According to GAM, Mo substituting for Al (Mo_Al) (next to 8 Al and 3 Mn) in gamma2-Mn₅Al₈ (1 in 16) has a D(E) averaged from about 0.4 eV below to about 0.4 eV above EF of 0.558 states/eV per atom, a spin polarisation in the vicinity of the Fermi level of -28.40 %, a cell spin magnetic moment of 31.12 μB and a highest spin moment of any atom of 3.329 μB.
At the rMS-RPBEl level, O substituting for N (O_N) (site 1 of 3) in hexagonal N6 V1 W5 [P-6m2] (1 in 24) shows a D(E) averaged from about 0.4 eV below to about 0.4 eV above EF of 0.460 states/eV per atom.
According to DFT (r2SCAN), As substituting for Sb (As_Sb) in hexagonal Ir1 Sb2 Zr6 [P-62m] (25% As) has a D(E) averaged from about 0.4 eV below to about 0.4 eV above EF of 0.732 states/eV per atom.
According to rVV10, Sb substituting for Si in UOs2Si2 [Fmmm] (1 in 16) has a D(E) averaged from about 0.4 eV below to about 0.4 eV above EF of 0.897 states/eV per atom, a cell spin magnetic moment of 0.025 μB and a highest spin moment of any atom of 1.726 μB.